DFT results

ZrMoN (space group P4/nmm) was studied in r²SCAN, where its resistivity at 300 K (a) equals 18 μΩ cm and its resistivity at 300 K (c) equals 21 μΩ cm.
Within r2SCAN+SOC, p-type carriers in KMgBi (space group P4/nmm) (remark: The undoped crystal's own electrons and holes change the coefficient by 10 μV/K or more up to 10¹⁸ per cm³ at 600 K and up to 10¹⁹ at 900 K, and the second set's often at heavier doping and lower temperature too. Those values, of which some even have their sign reversed, hang on the gap, and on giving electrons and holes the same relaxation time. r2SCAN usually makes a gap too narrow. HSE06 gives these bands a gap of 0.46 eV) is found to have a highest power factor over relaxation time (300 K) of 5.9 ×10¹⁰ W/(m K² s), a highest power factor over relaxation time (600 K) of 11 ×10¹⁰ W/(m K² s) and a highest power factor over relaxation time (900 K) of 19 ×10¹⁰ W/(m K² s).
Electrons in high-temperature clinoenstatite (MgSiO3) (space group C2/c) was studied in HSE06+SOC, where its Seebeck coefficient at 900 K (doping 1e+18 per cm³) equals -531 μV/K, its Seebeck coefficient at 900 K (doping 1e+19 per cm³) equals -334 μV/K and its Seebeck coefficient at 900 K (doping 1e+20 per cm³) equals -153 μV/K.
BaAu2 (space group P6/mmm) was studied in r²SCAN, where its superconducting temperature at other mu star (0.10) equals 0.00 K and its superconducting temperature at other mu star (0.16) equals 0.00 K.